First-principles data

Q: What does PBE give for orthorhombic Hf₃Zr₄Sn in Pmm2?
A: The density of states N(E) averaged over approximately E_F ± 0.4 eV is 1.042 states/eV per atom.

Task: estimate the PBEsol result for cubic ordered Ta₀.₇₅Nb₀.₂₅ in Fm3̄m.
Answer: density of states N(E) averaged over approximately E_F ± 0.4 eV 1.289 states/eV per atom

Q: What does MS2 give for B2 CoAl in Pm-3m (remark: doubtful)?
A: The density of states N(E) averaged over approximately E_F ± 0.4 eV is 0.335 states/eV per atom.

Task: estimate the LDA result for a neutral H interstitial in ZrN in P63/mmc (36-atom cell).
Answer: density of states N(E) averaged over approximately E_F ± 0.4 eV 0.258 states/eV per atom